| crystal | symmetry | system | method | computed band gap [eV] |
|---|---|---|---|---|
| ScAg2In4 | P4/mmm | - | LDA | 0.00 |
| Sc2Ti2O7 | C2/m | on the lattice of Sc2Si2O7 | optB86b-vdW | 3.71 |
| MgLaCuP2 | P3m1 | -0.8% biaxial strain in the (11-20) plane | PBEsol | 0.46 |
| ZnIn2SnO6 | R3 | +1.2% uniaxial strain along [0001] | v2-sregTM | 1.49 |
| LaAlTa2O8 | P2/m | - | r2SCAN | 2.88 |
| La4O | Pm-3m | - | HSEsol | 0.00 |
| AlBP2 | R3m | - | r²SCANh | 1.33 |
| Ti2MoC | C2/m | on the lattice of Ti2NbC | revTPSS | 0.00 |